Calculated properties

| crystal | symmetry | case | theory | result |
|---|---|---|---|---|
| Tc$_7$Ni$_9$ | I4/mmm | - | r2SCAN+DMFT at 600 K with a fixed double counting | change in resistivity ρ on lowering the assumed scattering rate from Γ to Γ/10 76 % |
| W$_6$Fe$_6$C | Fd$\bar{3}$m | - | r2SCAN+DMFT at 600 K with a fixed double counting | change in resistivity ρ on lowering the assumed scattering rate from Γ to Γ/10 41 %; κ$_{el}$ (DMFT, PM phase, T = 600 K) 18.9 W m⁻¹ K⁻¹ |
| MnPtZn$_2$ | Fm$\bar{3}$m | double counting: following, bands: r2scan, kelvin: 600 | r2SCAN+DMFT at 600 K | change in resistivity ρ on lowering the assumed scattering rate from Γ to Γ/10 9 %; paramagnetic-state power factor at 600 K from dynamical mean-field theory 1.3 μW/(cm K²); κ$_{el}$ (DMFT, PM phase, T = 600 K) 15.8 W m⁻¹ K⁻¹ |
| triiron aluminide (Fe$_3$Al) | Fm$\bar{3}$m | double counting: fixed, bands: r2scan, kelvin: 1200 | r2SCAN+DMFT at 1200 K with a fixed double counting | change in resistivity ρ on lowering the assumed scattering rate from Γ to Γ/10 1 %; paramagnetic-state power factor at 1200 K from dynamical mean-field theory 2.9 μW/(cm K²); κ$_{el}$ (DMFT, PM phase, T = 1200 K) 16.4 W m⁻¹ K⁻¹ |
| Fe5Co4Ge | C2/m | - | r2SCAN+DMFT at 600 K with a fixed double counting | change in resistivity ρ on lowering the assumed scattering rate from Γ to Γ/10 5 %; paramagnetic-state power factor at 600 K from dynamical mean-field theory 0.8 μW/(cm K²); κ$_{el}$ (DMFT, PM phase, T = 600 K) 11.7 W m⁻¹ K⁻¹ |
| Heusler Co$_2$MnGa | - | - | r2SCAN+DMFT at 600 K with a fixed double counting | change in resistivity ρ on lowering the assumed scattering rate from Γ to Γ/10 12 %; κ$_{el}$ (DMFT, PM phase, T = 600 K) 7.8 W m⁻¹ K⁻¹ |
| Fe2Ga3Ge | Fd-3m | - | r2SCAN+DMFT at 600 K with a fixed double counting | change in resistivity ρ on lowering the assumed scattering rate from Γ to Γ/10 70 % |
| Fe$_8$Si | I4/mmm | - | r2SCAN+DMFT at 600 K with a fixed double counting | change in resistivity ρ on lowering the assumed scattering rate from Γ to Γ/10 10 %; DMFT electronic thermal conductivity κ$_e$ at 600 K 18.9 W m⁻¹ K⁻¹ |